DFT results

LaPtIn (space group P-62m)
functional: r2SCAN
plasma energy: 3.22 eV
root mean square (RMS) electron velocity on the Fermi surface: 3.42 ×10⁵ m/s
electrical resistivity times electron MFP: 18.8 ×10⁻¹⁶ Ω m²
plasma frequency along the direction where it is lowest: 2.86 eV
largest principal plasma frequency: 3.84 eV
ρ × λ (best axis): 12.8 ×10⁻¹⁶ Ω m²

Zr6NiAu2 (space group P-62m)
functional: r2SCAN
absorption cross section per unit volume of a small sphere in water from 400 to 700 nm: 16 μm²/μm³
absorption cross section per unit volume of a small sphere in water from 700 to 1350 nm: 5.0 μm²/μm³